orthorhombic Ta2NbN3S3 (space group Pmmn, no. 59) by G0W0@r²SCAN (with r²SCAN's spin-orbit coupling added) => theoretical least direct gap by G0W0 with spin-orbit coupling 1.34 eV, theoretical excess of the least direct gap over the band gap by G0W0 with spin-orbit coupling 0.00 eV